First-principles data

[r²SCAN+rVV10] an O vacancy with added N near the interface of amorphous Al2O3 on SnO(001), 2.7 Å into the SnO from interface 1 (remark: one site in one model; shallow levels aren't counted): stable charge state for E_F from E_V to E_C in SnO = -1 e